Computed values

Q: What does DFT (PBEsol) give for the band of the torsion of OH bonded to Si (mixed with the C-C stretch of CH3 bonded to C; one mode per cell) at the reacting site after the step O-HfCl3* + tBuOH → O-HfCl2(OtBu)* + HCl (earlier: HfCl4 binds at O-H and loses Cl as HCl) on α-cristobalite SiO2(101) with 4.9 single silanols per nm² (1.6 nm² cell) (remark: such values missed their lab check in r2SCAN+rVV10; the product may have lower forms)?
A: The vibrational frequency in the harmonic approximation is 839 1/cm.